Simulation summary

## hydroxylated anatase TiO2(001) slab with 4.7 terminally bound OH per nm² of surface, Ti atom (in C9H24N3Ti; bonded to 3 N, and to O of the surface) of the adsorbed product of the step O-H* + Ti(NEtMe)4 → O-Ti(NEtMe)3* + HNEtMe, θ = 0.78 nm⁻²
r2SCAN ΔSCF on r2SCAN+rVV10 geometries results
remark: its lab check passed, but had no case like this; the real surface's full reconstruction is left out; its calibration, in a metal, may not carry over; the product may have lower forms; less sure for a transition metal in a compound
core-level Ti 2p3/2 binding energy (from the vacuum level of the adsorbate-free surface, calibrated to one measured line): 460.89 eV

## bare TiN(100) surface, surface Ti atom (bonded to 5 N, and to N of the adsorbate; 0.1 Å below the adsorbate-free surface's top heavy atom) beside intact adsorbed HNEtMe, θ = 0.86 nm⁻²
RPBE ΔSCF on r2SCAN+rVV10 geometries results
remark: its lab check passed, but had no case like this; its calibration, in a metal, may not carry over
core-level Ti 2p3/2 binding energy (from the Fermi level, calibrated to one measured line): 454.88 eV

## clean C54-TiSi2(001) slab, surface Ti atom (bonded to 8 Si, and to N of the adsorbate; 0.2 Å above the adsorbate-free surface's top heavy atom) beside intact adsorbed Zr(NMe2)4, θ = 0.64 nm⁻²
RPBE ΔSCF on r2SCAN+rVV10 geometries results
remark: its lab check passed, but had no case like this; the thin slab distorts; the surface is metastable, as it has a lower form; its calibration, in a metal, may not carry over; a bond of the surface opens
core-level Ti 2p3/2 binding energy (from the Fermi level, calibrated to one measured line): 454.03 eV